DFT-PBEsol run on AsNbO4 (space group Pc, #7), phosphorus at the oxygen position (site 3 of 4), site fraction 1/16 finished: theoretical energy gap between occupied and unoccupied states = 0.485 eV
r2SCAN+rVV10 run on Nb4AsP3 (space group Pc) (remark: doubtful) finished: theoretical energy gap between occupied and unoccupied states = 0.138 eV
DFT-HSE06 run on TaNb5P6 (space group C2, #5), neutral phosphorus vacancy (site 2 of 4), supercell of 36 atoms finished: theoretical energy gap between occupied and unoccupied states = 0.000 eV
DFT-HSE06 run on TaNb4V2N7 (space group P-6m2) finished: theoretical energy gap between occupied and unoccupied states = 0.000 eV